Calculated properties

When O_i in amorphous InGaZnO4 generated with a cooling rate of 270 K/ps (at a site where it rests at charge 0 as a peroxide ion, with O bonded to Zn at 1.91 Å, Ga at 2.05 Å, and O bonded to Ga at 1.98 Å, Zn at 1.99 Å) is calculated with HSE06 (relaxed in HSE06) (remark: a learned potential made the glass; not checked against measurements, and a related check on crystals missed; the RPA puts such levels lower in energy; one site in one model), the Ec − ε(0/2-) is 1.14 eV.